Calculated properties

## IrF adsorbed on Si-terminated IrSi(011) (axes b < a < c) precovered with 10.2 F per nm², 1.57 nm² cell
rev-vdW-DF2 results
remark: the surface itself rearranges; the layer rearranges into a lower form than its reference; the search may have missed a lower arrangement of the layer; may include a further rebuilding of the surface
smallest bond length between Ir of the adsorbate and Si of the surface: 2.30 angstrom
minimum Ir(ads)-Ir(surf) bond distance: 2.52 angstrom
Ir-F bond length of the adsorbed species: 1.88 angstrom